Simulation summary

silicon, B(i), charge +1, no free-carrier scattering, 1e20 defects/cm³ by r2SCAN + T-matrix and Boltzmann transport (remark: this method missed its lab check on dopants that give free carriers) → LTC at 300 K with a 20 nm boundary MFP 13.7 W m⁻¹ K⁻¹, LTC at 300 K with a 100 nm boundary MFP 28.3 W m⁻¹ K⁻¹, LTC at 300 K with a 1000 nm boundary MFP 54.6 W m⁻¹ K⁻¹